DFT results

| crystal | symmetry | system | method | surface energy [J/m2] |
|---|---|---|---|---|
| Mn3Fe3Cu2 | Pmmm | (100) surface | r2SCAN | 2.0 |